First-principles data

compound & case & theory & remark & shortest hydrogen bond donated by surface O-H groups, H···F distance [Å] & largest change in Cl–F bond distance upon adsorption [Å] \\
\hline
ClF3 adsorption complex on OH-covered amorphous SiO2, with 4.1 OH groups/nm² & non-dissociative adsorption, θ = 0.69 nm⁻² & r2SCAN+rVV10 & one small patch, and a learned potential made the glass; the surface is metastable, as it has a lower form & 1.77 & 0.084 \\